Calculated properties

tetragonal Cu$_{4}$HgO$_{5}$ [I4/m, #87] by DFT (r2SCAN) -> DOS within ~0.2 eV of E$_{F}$ 0.629 states/eV per atom
delta-Al$_{3}$Ni$_{2}$, ε_[11-20] = -2%, uniaxial by HISS -> DOS within ~0.2 eV of E$_{F}$ 0.192 states/eV per atom, strain energy 3.821 meV per atom, uniaxial stress (tension positive) -4.705 GPa
tetragonal PdPtAgGa [I4/mmm, #139], under biaxial strain of -2% in the (001) plane by vdW-DF-cx -> DOS within ~0.2 eV of E$_{F}$ 0.245 states/eV per atom
hexagonal IrB [P6$_{3}$/mmc, #194] by rMS-RPBEl -> DOS within ~0.2 eV of E$_{F}$ 0.141 states/eV per atom
CuMo5 [Cmmm], on the lattice of TiMo5 by optB86b-vdW -> DOS within ~0.2 eV of E$_{F}$ 1.239 states/eV per atom
Sc2Si3Ge [R-3m] by r²SCAN+SOC -> DOS within ~0.2 eV of E$_{F}$ 0.741 states/eV per atom
orthorhombic ZrNbV$_{2}$N$_{4}$ [Pmm2, #25] by DFT (LDA) -> DOS within ~0.2 eV of E$_{F}$ 0.488 states/eV per atom
tetragonal Zr$_{4}$PtCu [I422, #97] by DFT (PBEsol) -> DOS within ~0.2 eV of E$_{F}$ 1.070 states/eV per atom, Hill-averaged shear modulus G$_{H}$ 31.00 GPa, E$_{VRH}$ 86.44 GPa, C$_{11}$ 189.7 GPa, C$_{12}$ 124.8 GPa, C$_{13}$ 101.4 GPa
tetragonal BaPdGe$_{3}$ [I4mm, #107], ε_[110] = -2%, uniaxial by optB88-vdW -> DOS within ~0.2 eV of E$_{F}$ 0.410 states/eV per atom, strain energy 2.375 meV per atom, uniaxial stress (tension positive) -1.563 GPa
La2RuPd [Amm2] by OFR2 -> DOS within ~0.2 eV of E$_{F}$ 0.483 states/eV per atom, average Fermi velocity 3.749 10⁵ m/s
tetragonal CdY$_{2}$Ag [P4/mmm, #123], under biaxial strain of +1.2% in the (001) plane by DFT (PBEsol) -> DOS within ~0.2 eV of E$_{F}$ 0.964 states/eV per atom, average Fermi velocity 2.909 10⁵ m/s, strain energy 1.659 meV per atom, average in-plane stress (σ$_{xx}$ + σ$_{yy}$)/2 (tensile > 0) 1.075 GPa
Ta2Zr4C3 [P3m1] by r²SCAN-L -> DOS within ~0.2 eV of E$_{F}$ 0.939 states/eV per atom
trigonal Ta$_{2}$Ti$_{4}$C$_{3}$ [P3m1, #156] by DFT (PBEsol) -> DOS within ~0.2 eV of E$_{F}$ 0.961 states/eV per atom
orthorhombic TaMo$_{2}$ [Cmmm, #65] by mBEEF -> DOS within ~0.2 eV of E$_{F}$ 0.488 states/eV per atom
rhombohedral La$_{2}$PtTe [R-3m, #166] by rev-vdW-DF2 -> DOS within ~0.2 eV of E$_{F}$ 0.566 states/eV per atom, average Fermi velocity 3.060 10⁵ m/s, Hill-averaged shear modulus G$_{H}$ 26.92 GPa, E$_{VRH}$ 70.67 GPa, C$_{11}$ 95.55 GPa, C$_{12}$ 38.54 GPa
trigonal ZrHf$_{2}$Se$_{4}$Te$_{2}$ [P3m1, #156] by DFT (LDA) -> DOS within ~0.2 eV of E$_{F}$ 0.221 states/eV per atom
monoclinic CSi$_{2}$ [C2/m, #12] by DFT (PBEsol) -> DOS within ~0.2 eV of E$_{F}$ 0.216 states/eV per atom
tetragonal YAsTe [P4/nmm, #129] by DFT (LDA) -> DOS within ~0.2 eV of E$_{F}$ 0.352 states/eV per atom
TaVMoIr [F-43m] by hybrid DFT (HSE06) -> DOS within ~0.2 eV of E$_{F}$ 0.644 states/eV per atom, average Fermi velocity 3.589 10⁵ m/s
HfMoS3Te [P3m1] by HSE06+D3(BJ) -> DOS within ~0.2 eV of E$_{F}$ 0.446 states/eV per atom
tetragonal Au$_{2}$PSe$_{4}$ [I-42m, #121], lattice fixed to that of Cu$_{2}$PSe$_{4}$ by MS1 -> DOS within ~0.2 eV of E$_{F}$ 0.658 states/eV per atom
orthorhombic WCoPt [Imm2, #44], ε_[010] = +1%, uniaxial by DFT (PBEsol) -> DOS within ~0.2 eV of E$_{F}$ 0.798 states/eV per atom, average Fermi velocity 3.959 10⁵ m/s, strain energy 0.895 meV per atom, uniaxial stress (tension positive) 2.177 GPa
AuInTe4 [C2/m], -1.5% biaxial strain in the (001) plane by optB86b-vdW -> DOS within ~0.2 eV of E$_{F}$ 0.497 states/eV per atom
tetragonal MnGaGe [P4/nmm, #129], under biaxial strain of -2.4% in the (100) plane by DFT (PBEsol) -> DOS within ~0.2 eV of E$_{F}$ 0.613 states/eV per atom, spin polarization near E$_{F}$ -60.43 %, max. atomic spin moment m$_{s}$ 1.654 Bohr magnetons, strain energy 10.38 meV per atom, average in-plane stress (σ$_{xx}$ + σ$_{yy}$)/2 (tensile > 0) -5.535 GPa; vs experiment: unstrained MnGaGe (Cu2Sb type, P4/nmm): ordered moment 1.66 μB (for Mn, M(I) site)